Calculated properties

Within ωB97M-V/SMD//B3LYP-D4, the Si-O bond-breaking step in wet etching of Ti silicate by aqueous H3PO4 (cluster model SiF3-OTi(OH)3) (3 additional explicit water molecules, 1 M etchant, associative mechanism) (remark: this method missed its lab check; the vibrations don't confirm a saddle; includes the metal's uptake of water; the metal may hold too few waters; forms with a further bridge, which can be much lower, were left out) is found to have an electronic energy of the third saddle point (Si-O breaking) relative to the separated-reactant limit of -50.3 kJ mol⁻¹.